Simulation summary

Formula; Space group; System; Method; Remark; ΔE_f [eV]
CsTe2O6; Fd-3m; neutral O vacancy, 36-atom cell, from the pure elements; DFT-PBEsol; -; 1.21
SrZrTeO6; P312; neutral oxygen vacancy defect (VO), 27-atom cell, from the pure elements; rSCAN; doubtful: it includes the strain energy of another functional's geometry; 3.47
MgSc2HfO6; R3; neutral scandium vacancy defect (VSc) (site 1 of 2), 40-atom cell, from the pure elements; DFT-r2SCAN; -; 13.43
Sr4RuFeO8; Cmmm; neutral interstitial oxygen (O_i), 28-atom cell, from the pure elements; DFT-r2SCAN; -; 0.52
HfZr4NbN6; P3m1; neutral nitrogen vacancy defect (VN) (site 1 of 6), 36-atom cell, from the pure elements; rMS-RPBEl; doubtful: it includes the strain energy of another functional's geometry; 2.88
GdCo2Si2; I4/mmm; neutral cobalt vacancy defect (VCo), 40-atom cell, from the pure elements; PET-OMat-S (machine-learned potential); -; 1.88
Ti3InS6; P-3m1; neutral titanium vacancy defect (VTi) (site 2 of 2), 30-atom cell, from the pure elements; DFT-HSE06; doubtful: it includes the strain energy of another functional's geometry; 3.31
ordered In0.25Ga0.25Al0.5N; I-42m; neutral antisite indium on the aluminum sublattice (InAl), 40-atom cell, from the pure elements; DFT-PBEsol; -; 3.10
Y4Rh3Bi8; P-4m2; neutral antisite yttrium on the bismuth sublattice (YBi) (site 2 of 4), 30-atom cell, from the pure elements; DFT-r2SCAN; doubtful; -0.29
Li4Ca3Si2N6; C2/m; neutral interstitial nitrogen (N_i), 30-atom cell, from the pure elements; r2SCAN+D3(BJ)-ATM; doubtful: it includes the strain energy of another functional's geometry; 2.29
Cs2MnSe2; Ibam; neutral manganese vacancy defect (VMn), 30-atom cell, from the pure elements; DFT-r2SCAN; not the ground state; 2.79
Ba3Ga5; P63/mmc; neutral gallium vacancy defect (VGa) (4-fold site), 32-atom cell, Ga-rich; MACE-MPA-0 (machine-learned potential); -; 1.17